DFT results

crystal	symmetry	system	method	minimum H-Nb distance [angstrom]	minimum H-N distance [angstrom]
Nb2N	P-31m	interstitial H, another low site, H next to 6 Nb and 2 N, 2.17 Å from the nearest ideal Nb site	r²SCAN	2.18	2.53